First-principles data

r2SCAN+rVV10 predicts that Co3NiSi4 (space group R3) has a density of states within about 0.4 eV of the Fermi level of 0.333 states/eV per atom.
GGA-PBE gives B2 CoAl (space group Pm-3m) a density of states within about 0.4 eV of the Fermi level of 0.446 states/eV per atom.
rSCAN gives ordered Co2Si0.5Ge0.5 (space group Pmc21) a density of states within about 0.4 eV of the Fermi level of 0.661 states/eV per atom, a spin polarisation near the Fermi level of -39.36 % and a largest spin moment on one atom of 1.066 μB.
rev-vdW-DF2 predicts that WHfSe2Te2 (space group P-6m2) has a density of states within about 0.4 eV of the Fermi level of 0.412 states/eV per atom.
SCAN predicts that Ca2SnPBr3 (space group P4/mmm) has a density of states within about 0.4 eV of the Fermi level of 0.096 states/eV per atom.
LDA predicts that P substituting for S in Cd3SSe2 (space group P-3m1) (1 in 4) (remark: doubtful: the average over energy may be far from the value at the Fermi level itself, and can even change the other way) has a density of states within about 0.4 eV of the Fermi level of 0.325 states/eV per atom.
AM05 predicts that a neutral vacancy on the lead sublattice in Ta6InPb (space group Pm-3) (32-atom cell) has a density of states within about 0.4 eV of the Fermi level of 1.159 states/eV per atom.
GGA-PBEsol predicts that Pt substituting for Ni in Mo6RuNi (space group Pm-3) (1 in 4) has a density of states within about 0.4 eV of the Fermi level of 1.093 states/eV per atom.
GGA-PBE predicts that NbMo3S8 (space group Pmm2) has a density of states within about 0.4 eV of the Fermi level of 0.237 states/eV per atom.
rev-vdW-DF2 gives ordered TaAs0.5P0.5 (space group Imm2) (remark: doubtful: the average over energy may be far from the value at the Fermi level itself, and can even change the other way) a density of states within about 0.4 eV of the Fermi level of 0.199 states/eV per atom.
GFN1-xTB (tight binding) gives a sulfur substitutional on carbon (site 3 of 3) in GeSi8C3 (space group P3m1) (1 in 9) a density of states within about 0.4 eV of the Fermi level of 0.170 states/eV per atom.
GGA-PBEsol gives Hf2Nb2Mo2C5 (space group Cm) a density of states within about 0.4 eV of the Fermi level of 0.351 states/eV per atom.
GGA-PBEsol gives a neutral vacancy on the silver sublattice (site 1 of 3) in Au3Ag3In2 (space group P2) (32-atom cell) a density of states within about 0.4 eV of the Fermi level of 0.289 states/eV per atom.
GGA-PBE predicts that In4Bi3P (space group I4mm) has a density of states within about 0.4 eV of the Fermi level of 0.386 states/eV per atom and an energy of mixing from InBi and InP in the P4/nmm structure of 32.36 meV/atom.
r²SCAN gives a neutral vacancy on the nitrogen sublattice in antiperovskite La3InN (space group Pm-3m) (40-atom cell) a density of states within about 0.4 eV of the Fermi level of 0.591 states/eV per atom.
LDA predicts that a boron substitutional on carbon (next to 2 Cr, 3 Ti and 1 V) in Ti4VCrC4 (space group P-1) (1 in 12) has a density of states within about 0.4 eV of the Fermi level of 0.553 states/eV per atom.